Calculated properties

H-terminated Si(001)-(2×1) except at the reaction site, reaction Si3H8(g) → Si2H5* + SiH3* (dissociative adsorption) at neighbouring atoms of two dimers in one row (bare Si and bare Si), 2.36 nm² cell by r2SCAN+rVV10 → zero-point correction to Ea from the adsorbed state -0.01 eV, zero-point energy correction to the transition-state energy relative to the separated reactants 0.00 eV, zero-point correction to E_ads before reaction 0.02 eV, change in the product's energy relative to the separated reactants on including ZPE 0.06 eV
unpassivated, adsorbate-free Si(001) surface, 2×1, reaction SiH2Cl2(g) → SiHCl2* + H* (dissociative adsorption; SiHCl2 goes to the Ge atom and H to the Si atom) at neighbouring atoms of two dimers in one row (bare Si and bare Ge), 2.36 nm² cell by r2SCAN+rVV10 → zero-point correction to Ea from the adsorbed state -0.06 eV, zero-point energy correction to the transition-state energy relative to the separated reactants -0.05 eV, zero-point correction to E_ads before reaction 0.01 eV
α-cristobalite SiO2(101) with 4.9 single silanols per nm², reaction Y-O-H* + Hf(NMe2)4 → Y-O-Hf(NMe2)3* + HNMe2 (next cycle's ligand exchange; following O-H* + YCp3 → O-Y(C5H5)2* + CpH and then O-Y(C5H5)2* + H2O → O-Y(C5H5)(OH)* + CpH and then O-Y(C5H5)(OH)* + H2O → O-Y(OH)2* + CpH; the grafted Y is bonded to three O and one OH of the surface), 1.63 nm² cell by r2SCAN+rVV10 (remark: a surface group had already gained or lost an atom, unlike in the equation; the reference surface relaxed to a lower form; the starting fragment isn't quite the equation's) → zero-point correction to Ea from the adsorbed state -0.08 eV, zero-point energy correction to the transition-state energy relative to the separated reactants -0.05 eV, zero-point correction to E_ads before reaction 0.03 eV
Ge(100)(2×1) with two Br atoms per dimer (one on each Ge), etch step (*Ge)2(*GeBr)GeBr + Br2(g) → (*Ge)2GeBr2 + *GeBr2 (Br2 breaking the Ge-Ge dimer bond), 1.28 nm² cell by r2SCAN+rVV10 → ZPE(TS) − ZPE(adsorbed reactant) 0.00 eV, ZPE correction to the transition-state energy relative to the separated reactants 0.00 eV, ΔZPE for reactant adsorption 0.01 eV, zero-point term in the energy of reaction, referenced to the separated reactants 0.02 eV
stepped 4H-SiC(0001) surface with bilayer steps, H-terminated except at the reaction site, reaction Al(CH3)3(g) → Al(CH3)2* + CH3* (dissociative adsorption) at two neighbouring atoms of a step's edge (bare C and bare C), 2.62 nm² cell by r2SCAN+rVV10 (remark: its electronic state is in doubt) → zero-point correction to Ea from the adsorbed state -0.03 eV, zero-point energy correction to the transition-state energy relative to the separated reactants -0.02 eV
β-Si3N4(0001) with mixed NH2 (6.0 per nm²) and NH (6.0 per nm²) termination, reaction N-Hf(NMe2)3* + NH3 + NH3 → N-Hf(NH2)(NMe2)2* + HNMe2 + NH3 (co-reactant's ligand exchange; following N-H* + Hf(NMe2)4 → N-Hf(NMe2)3* + HNMe2; the grafted Hf is bonded to one NH and one NH2 of the surface), 1.50 nm² cell by r2SCAN+rVV10 → zero-point correction to Ea from the adsorbed state -0.20 eV, zero-point energy correction to the transition-state energy relative to the separated reactants -0.01 eV, zero-point correction to the co-adsorption energy of both molecules before reaction 0.19 eV, change in the reaction energy on including ZPE, for separated reactants going to separated products 0.08 eV